First-principles data

compound & space group & functional & lattice vibrational free energy at 50 K [meV/atom] & lattice vibrational free energy at 100 K [meV/atom] & lattice vibrational free energy at 200 K [meV/atom] & lattice vibrational free energy at 298 K [meV/atom] & lattice vibrational free energy at 600 K [meV/atom] & lattice vibrational free energy at 1000 K [meV/atom] \\
\hline
K₂CuF₄ (potassium tetrafluorocuprate(II)) & #64 & r2SCAN & 38 & 35 & 18 & -9 & -133 & -356 \\
BaMg₂Bi₂ & #164 & r²SCAN+rVV10 & 22 & 15 & -12 & -51 & -214 & -489 \\
AgVP₂S₆ & #13 & r²SCAN+rVV10 & 47 & 43 & 27 & 2 & -115 & -328 \\
Ti₂AlN MAX phase & - & r2SCAN & 64 & 63 & 56 & 42 & -39 & -203 \\
CsSbO(OH)4 & P-1 & r2SCAN & 152 & 150 & 140 & 125 & 49 & -97 \\
NiSi₂ (nickel disilicide) & #64 & r2SCAN & 50 & 49 & 39 & 20 & -76 & -262 \\
YbCuAl₂ & #166 & r2SCAN & 33 & 29 & 11 & -18 & -150 & -384 \\
La₄SbTe₂Se & #10 & r²SCAN+rVV10 & 19 & 12 & -16 & -55 & -221 & -501 \\
RbAuBr₄ (rubidium tetrabromoaurate(III)) & #14 & r²SCAN+rVV10 & 17 & 7 & -26 & -72 & -254 & -556 \\
BaPdTeO₆ & #149 & r2SCAN & 69 & 67 & 57 & 40 & -48 & -218 \\
TiGe2 & P6222 & r2SCAN & 33 & 31 & 14 & -12 & -138 & -363 \\
α-Sr₂Cu(BO₃)₂ & - & r2SCAN & 87 & 85 & 76 & 59 & -23 & -183 \\
Y₂AlVO₆ & #14 & r²SCAN+U & 70 & 69 & 62 & 49 & -29 & -186 \\
YScS₃ & #62 & r2SCAN & 39 & 36 & 21 & -4 & -123 & -339 \\
Eu(OH)Br & C2/m & r2SCAN & 97 & 92 & 73 & 45 & -76 & -289 \\
trirutile cobalt(II) tantalate & - & r²SCAN+U & 67 & 65 & 56 & 39 & -49 & -220 \\
Sr₃PbNiO₆ & #167 & r²SCAN+U & 50 & 48 & 36 & 15 & -89 & -283 \\
Ba2ScSbO6 & Fm-3m & r2SCAN & 58 & 56 & 45 & 26 & -69 & -252 \\
zircon-type yttrium(III) phosphate & - & r2SCAN & 90 & 89 & 83 & 70 & -1 & -147 \\
VNiP & #62 & r2SCAN & 49 & 47 & 37 & 18 & -81 & -270 \\
CaAg₂S₂ & #164 & r2SCAN & 26 & 20 & -4 & -39 & -190 & -450 \\
InI & Cmcm & r²SCAN+rVV10 & 7 & -7 & -50 & -106 & -322 & -669 \\
orthorhombic indium(III) tungstate & - & r2SCAN & 69 & 66 & 53 & 31 & -70 & -257 \\
distorted 1T-niobium(IV) telluride & - & r²SCAN+rVV10 & 25 & 19 & -4 & -39 & -190 & -449 \\
TbScO3 & Pnma & r2SCAN & 62 & 60 & 50 & 33 & -56 & -231 \\
Ba₂IrTaO₆ & #225 & r2SCAN & 59 & 57 & 45 & 26 & -71 & -257 \\
MnIn2AlS6 & C2/c & r2SCAN & 39 & 36 & 20 & -6 & -128 & -348 \\
MgGaCrS₄ & #74 & r2SCAN & 45 & 43 & 30 & 9 & -98 & -298 \\
CuMg₅O₆ & #12 & r2SCAN & 70 & 70 & 64 & 52 & -20 & -172 \\
orthorhombic silicon diphosphide & #62 & r²SCAN+rVV10 & 58 & 57 & 47 & 29 & -63 & -241 \\
CoBr₂·2H₂O & #12 & r²SCAN+U+rVV10 & 155 & 152 & 139 & 119 & 25 & -146 \\
RbZn₄As₃ & #123 & r2SCAN & 22 & 15 & -12 & -50 & -211 & -484 \\